{"compound": "NaAgCu2O4", "space_group": "C2/m", "system": "temperature: 300", "method": "r2SCAN+U", "lattice thermal conductivity along the c axis at room temperature (BTE, r2SCAN+U) [W/m-K]": 3.20}
{"compound": "CuBe2AlO4", "space_group": "#164", "system": "temperature: 300", "method": "r2SCAN+U", "lattice thermal conductivity along the c axis at room temperature (BTE, r2SCAN+U) [W/m-K]": 51.14}
{"compound": "delafossite CuAlO2", "space_group": "#166", "system": "temperature: 300, grain: 20", "method": "r2SCAN+U", "lattice thermal conductivity along the c axis at room temperature (BTE, r2SCAN+U) [W/m-K]": 72.97, "measured": "thermal conductivity = 3.5 W/(m K) (delafossite, 298 K)"}
{"compound": "TlCuO", "space_group": "#15", "system": "temperature: 300", "method": "r2SCAN+U", "lattice thermal conductivity along the c axis at room temperature (BTE, r2SCAN+U) [W/m-K]": 0.33}